amorphous multicomponent oxide with In, Ga and Zn cations in a mole ratio of 2:1:1, O atom (bonded to 2 In and 1 Zn; 3.33 Å from the defect) at an O vacancy (charge 0; the missing O was bonded to 4 In; nearest metals In at 1.9 Å, In at 2.2 Å, In at 2.6 Å, In at 2.7 Å and Zn at 3.2 Å) | LAK on r²SCAN geometries (remark: such values missed their lab check; a learned potential made the glass) | quadrupole coupling C_Q of ¹⁷O 2.62 MHz
aqueous cleavage of the Si-N bond of Si(NHSiH3)2F-NHSiH3 (a cluster model of silicon nitride) by NH2OH (by its O), with 3 extra explicit water molecules and 1 M etchant, via an associative route | ωB97M-V/SMD//B3LYP-D4 (remark: this method missed its lab check) | Gibbs energy of the reactant complex relative to the separated reactants (25 °C) 28.9 kJ/mol | Gibbs energy of the first transition state relative to the separated reactants (Si-O forms, 25 °C) 45.3 kJ/mol | Gibbs energy of the first intermediate relative to the separated reactants (adduct, 25 °C) 22.0 kJ/mol | Gibbs energy of the second transition state relative to the separated reactants (H transfer, 25 °C) 69.9 kJ/mol | Gibbs energy of the second intermediate relative to the separated reactants (adduct, 25 °C) 29.0 kJ/mol | Gibbs energy of the third intermediate relative to the separated reactants (adduct, 25 °C) 23.6 kJ/mol
reactant complex of the gas-phase reaction HfCpCl3 + Si(NH2)(OSiH3)3 → Hf(NH2)Cl3 + Si(OSiH3)3(cyclo[CHCHCHCHCH]), singlet; second reactant: a molecular model of an amino group on oxide; surface modeled: silicon oxynitride | ωB97X-D3(BJ) | Hf-C distance (bond that the reaction breaks) 2.46 Å | Hf-C Mayer bond order (bond that the reaction breaks) 1.88 | Si-N distance (bond that the reaction breaks) 1.77 Å | Si-N Mayer bond order (bond that the reaction breaks) 1.01 | Hf-N distance (bond that the reaction forms) 2.38 Å | Hf-N Mayer bond order (bond that the reaction forms) 0.43
polar orthorhombic (Pca21) HfO₂ with Lu on 6.25% of the cation sites and Nb on 6.25% of the cation sites, no applied stress, one SQS realization with cell contents Hf₂₈Lu₂Nb₂O₆₄ | HSE (remark: not checked against measurements) | calculated band gap (counting any defect levels) 4.76 eV
gaseous Rh(acac)2, name: bis(acetylacetonato)rhodium | ωB97M-V//ωB97X-D3(BJ) (remark: not checked against measurements) | vertical ionization energy 7.80 eV | vertical electron affinity 1.34 eV | adiabatic electron affinity 1.44 eV | anion vertical detachment energy 1.46 eV
atomic H adsorbed on Si(111), with one CH3 on each top Si atom, coverage 0.87 per nm² | r²SCAN+rVV10 (remark: not checked against measurements; the gap nearly closes, so it's sensitive to the cell and method; at best metastable, as a reacted form is lower in r2SCAN+rVV10; a bond of the surface opens) | adsorption energy (negative if bound) -0.48 eV | adsorption energy (against half a free H2 molecule) 1.85 eV
clean (110) surface of tungsten, reaction MoOF4 → MoF4* + O* at a full inhibitor layer of aniline (bound by aniline → C6H6N* + ½ H2; 2.0 per nm²), less one molecule per cell,, at a gas pressure of 10 Pa, in a 1.48 nm² simulation cell | transition-state theory on rev-vdW-DF2//r²SCAN+rVV10 (remark: not checked against measurements; with estimated vibrations) | log10 of the rate constant of the reaction from the adsorbed state in s⁻¹ (400 °C) 13.1
clean InP(001)-2×4 with mixed dimers, reaction Al(CH3)3(g) → Al(CH3)2* + CH3* (dissociative adsorption; Al(CH3)2 goes to the P atom and CH3 to the In atom) at the two atoms of one dimer (bare In and bare P), 2.77 nm² cell | rev-vdW-DF2//r²SCAN+rVV10 (remark: not checked against measurements) | adsorption energy before reaction (negative if bound) -0.89 eV | reaction energy (from the separated reactants to the product) -0.88 eV
polar orthorhombic (Pca21) HfO2 with uncompensated vacancies on 3.12% of the O sites, (001) film at +2% biaxial strain, Hf32O62 cell | HSE06 on r²SCAN+rVV10 geometries (remark: not checked against measurements) | calculated band gap (counting any defect levels) 2.09 eV
post-reactive complex for ZrCl₄ + Al(CH₃)₃ → Zr(CH₃)Cl₃ + Al(CH₃)₂Cl (ligand exchange, gas phase), singlet state | PBE0-D3(BJ)//ωB97X-D3(BJ) (remark: not checked against measurements) | enthalpy at 298 K relative to the separated reactants -77.7 kJ/mol
bcc Mo(211) roughened by 0.5 monolayer of its own atoms on random lattice sites and then with 4.1 Cl atoms per nm², deposited at random and annealed, configurational average (2 samples), supercell area A = 146 Å² | r²SCAN + Boltzmann transport (remark: this method missed its lab check) | diffuseness 1 - p of electron scattering (share of drift momentum lost, 0 if specular) 0.794 | added resistivity times thickness per surface of a thick film (averaged over current directions) 9.10 μΩ cm nm | added resistivity times thickness per surface of a thick film (current along [1-1-1]) 7.81 μΩ cm nm | added resistivity times thickness per surface of a thick film (current along [01-1]) 10.40 μΩ cm nm
SiO₂ glass, reaction Si-O + H2O → Si-OH + H-O of one molecule with one Si-O bond, for one representative 1.63 Å Si–O bond, attacked Si coordinated by 4 O, leaving O by 2 Si, Si–O–Si angle 142° | r²SCAN on r²SCAN+rVV10 geometries (remark: barely checked against measurements; a learned potential made the glass; probably about 0.2 eV too low, to judge by coupled cluster on molecules) | transition-state energy (relative to the free gas and the empty glass) 1.43 eV | activation barrier (from the molecule's lowest state beside the bond) 1.71 eV
the reaction CH3N(CH3)CH2CHN(CH3)CH3* → CH3N(CH3)CH2CN(CH3)CH3* + H* on Al/Ni-terminated NiAl(110) | r²SCAN+rVV10//rev-vdW-DF2 (remark: the same calculation in rev-vdW-DF2 missed its lab check) | activation barrier from the adsorbed reactant 0.90 eV
hydrogen interstitial (H_i) in amorphous In-Zn oxide with In:Zn = 1:3, number of atoms: 153, sample index: 7, Fermi level: CBM, reference: ½H₂ | r²SCAN (remark: a learned potential made the glass; not checked against measurements; the trap may ionise in a larger cell) | formation energy at the most stable site (charge -1, as a hydroxyl beside two trapped electrons) 0.82 eV
(0001) face of beta-Si₃N₄ bearing 6.0 chlorine atoms and 6.0 NH groups per square nanometer, etch step (*N)2(*NH)SiCl + H2O(g) → (*N)2(*NH)Si(OH) + HCl(g) (H2O replacing Cl), lateral cell size: 1.50 nm² | transition-state theory on HSE06-D3(BJ)//r²SCAN+rVV10 (remark: r2SCAN+rVV10 missed its lab check on barriers) | log10 of the rate of crossing the barrier in s⁻¹ (from the gas at 1 Torr, per free site, 25 °C) -20.7 | log10 of the rate of crossing the barrier in s⁻¹ (from the gas at 1 Torr, per free site, 250 °C) -11.1 | log10 of the rate of crossing the barrier in s⁻¹ (from the gas at 1 Torr, per free site, 600 °C) -5.9 | log10 of the rate constant of crossing the barrier in s⁻¹ (from the adsorbed state, 25 °C) -14.3
Pca2_1 Hf₀.₅Zr₀.₅O₂ (111) slab in vacuum (4 cation layers), polarization along the c axis, alternating Hf/Zr layers, OH⁻ added to the positive side and H⁺ to the negative side, 1 of each per 45 Å² surface cell | r²SCAN+rVV10 (remark: not checked against measurements) | mean cation Bader charge in cation layer 1 (counted from the polarization's positive face) 2.65 e | mean cation Bader charge in cation layer 2 (counted from the polarization's positive face) 2.67 e | mean cation Bader charge in cation layer 3 (counted from the polarization's positive face) 2.68 e | mean cation Bader charge in cation layer 4 (counted from the polarization's positive face) 2.65 e
monoclinic (P21/c) Hf0.5Zr0.5O2 with Sc on 6.25% of the cation sites and compensating vacancies on 1.56% of the O sites, clamped to the polar phase's (001) plane at 0% biaxial strain, in its own lowest orientation, one quasi-random Hf15Zr15Sc2O63 cell | r²SCAN+rVV10 (remark: not checked against measurements) | shortest edge of the pseudocubic cell 5.040 Å | middle edge of the pseudocubic cell 5.241 Å | longest edge of the pseudocubic cell 5.269 Å
bare TiN(100), surface Ti atom (bonded to 5 N, and to O of the adsorbate; 0.1 Å above the adsorbate-free surface's top heavy atom; one of 2 alike) beside intact adsorbed MoO2Cl2, coverage 0.86 per nm² | RPBE ΔSCF on r²SCAN+rVV10 geometries (remark: its lab check passed, but had no case like this) | core-level Ti 2p3/2 binding-energy shift (relative to the substrate's own line) 0.37 eV
Sb(OH) → Sb + OH (gas phase) | ωB97M-V//ωB97X-D3(BJ) (remark: not checked against measurements) | bond dissociation energy at 0 K 3.06 eV
MoSi2-type AlAu₂ (space group I4/mmm), at the r2SCAN equilibrium geometry | r²SCAN+SOC (remark: the lattice has imaginary phonons at 295 K in one or more functionals) | mean Fermi velocity 12.6 ×10⁵ m/s
LiRhGa2 (space group Fm-3m), r2SCAN structure | LAK | ballistic conductance per area (across the (001) plane) 0.918 ×10¹⁵ S/m² | ballistic conductance per area (across the (110) plane) 0.888 ×10¹⁵ S/m² | ballistic conductance per area (across the (111) plane) 0.920 ×10¹⁵ S/m²
Al₂MgO₄ spinel (space group Fd-3m), Na replacing Al (Na_Al), chemical potentials referenced to the elemental phases | rev-vdW-DF2 with HSE06 band edges (remark: not converged with the cell's size; not checked against measurements) | formation energy with Fermi level in mid gap 5.71 eV | most stable charge with Fermi level in mid gap -2 e
monoclinic ZrO₂, Fe replacing Zr (Fe_Zr), charge -1, spin 5/2, about C1 symmetry, nucleus: Fe with 6 O at 1.96 to 2.34 Å, part of the defect and with the most spin | r²SCAN on HSE06 geometries | net spin on the atom (in its Voronoi cell) 4.192 electrons
W at the (10-11)[1-210] symmetric tilt boundary in hexagonal close-packed Ru, substitutional solute on the Ru site, 1.52 atoms nm⁻² | r²SCAN | shortest W-Ru distance 2.62 Å | Bader charge of the W solute 0.89 e | expansion normal to the boundary, relative to the clean one 0.02 Å
amorphous multicomponent oxide with In, Ga and Zn cations in a mole ratio of 2:1:2, O atom (neighbours Ga at 1.82 Å (which has 4 O), Ga at 1.85 Å (5 O), Zn at 2.10 Å (5 O); 3.34 Å from the defect) at an O vacancy holding one H (charge +1; as H on metal; the missing O was bonded to 2 In and 2 Zn; nearest metals In at 2.1 Å, In at 2.3 Å, Zn at 2.5 Å, Zn at 3.1 Å and In at 3.7 Å) | HSE06 on r²SCAN geometries (remark: such values missed their lab check; a learned potential made the glass) | quadrupole coupling C_Q of ¹⁷O 3.96 MHz | field-gradient asymmetry η 0.34
atomic Cl adsorbed on Ni/Si-terminated NiSi(111) precovered with 1.9 (Cp) per nm², 1.54 nm² cell | rev-vdW-DF2 | shortest bond from adsorbate Cl to surface Si 2.13 Å
an extra Cu atom in amorphous Zn2SiO4, charge +2, mean over cells | r²SCAN (remark: a learned potential made the glass) | Bader charge of Cu (at the start of migration) 1.15 e | net spin moment (at the start of migration) 1 μB | distance from Cu to its nearest atom (at the start of migration) 1.83 Å | strain energy of the glass (at the start of migration) 2.50 eV
reaction Ta((CH3)3CN)(N(CH3)2)* → Ta((CH3)3CN)* + N(CH3)2* on N-terminated ε-TaN(10-11) | harmonic transition-state theory on RPBE//rev-vdW-DF2 (remark: only an estimate, as no saddle converged) | log10 of the forward rate constant in s⁻¹ (200 °C) 7.5 | log10 of the forward rate constant in s⁻¹ (300 °C) 8.5 | log10 of the forward rate constant in s⁻¹ (400 °C) 9.1 | log10 of the backward rate constant in s⁻¹ (300 °C, per site at unit coverages) 11.5
gaseous MnCl(CO)4, name: tetracarbonylchloromanganese | PBE0-D3(BJ)//ωB97X-D3(BJ) (remark: not checked against measurements) | adiabatic ionization energy 7.84 eV | vertical electron affinity 2.07 eV | adiabatic electron affinity 2.42 eV | anion vertical detachment energy 2.69 eV
reactant complex of the gas-phase oxidative addition Rh(EtCp)(CO) + NH3 → RhH(EtCp)(NH2)(CO), singlet state | r²SCAN-D4//ωB97X-D3(BJ) (remark: not checked against measurements) | enthalpy at 298 K relative to the separated reactants -128.0 kJ/mol
ScCuSi (space group P-62m) | r²SCAN | lattice constant a 6.379 Å | lattice constant c 3.935 Å; vs measured: a = 6.426, c = 3.922 Å (Fe2P type, X-ray powder diffraction)
CH3I adsorbed on Si-terminated PtSi(011) (axes b < a < c) | detailed balance with unit sticking on rev-vdW-DF2 (remark: this method missed its lab check on binding energies) | log10 of the desorption rate constant in s⁻¹ (200 °C) 9.7 | log10 of the desorption rate constant in s⁻¹ (300 °C) 10.5 | log10 of the desorption rate constant in s⁻¹ (400 °C) 11.0